Calculations on K5HCl4 (space group R-3m) with r2SCAN+rVV10 yield a principal EFG component Vzz at the H site of -0.023 ×10²¹ V/m², a ηQ(H) of 0.00, a H quadrupolar coupling magnitude of 0.0016 MHz and a highest NQR transition frequency for H of 0.0012 MHz.
With r2SCAN+rVV10, we obtain for hexagonal LaMg₃As₃ (space group P6₃/mmc) a nearest-neighbour bond length d(Mg–As) of 2.52 Å and a nearest-neighbour bond length d(La–As) of 3.09 Å.